Task: estimate the r2SCAN meta-GGA result for hexagonal PrCu2Al3 (#191).
Answer: modulus of rigidity 69 GPa and tensile modulus 170 GPa

Task: estimate the DFT (PBEsol) result for tetragonal Sc3Ge2Se3 (#139).
Answer: modulus of rigidity 51 GPa and tensile modulus 127 GPa